[GLLB-SC] MgCaSrPAs (Cmc2₁, orthorhombic), +3.6% biaxial strain parallel to (100), zero out-of-plane strain (remark: doubtful): effective mass of electrons = 0.22 m₀
[r2SCAN meta-GGA] Al₂NaKGe₂ (P4mm, tetragonal), under 4 GPa pressure: atomic volume = 21.4 Å³/atom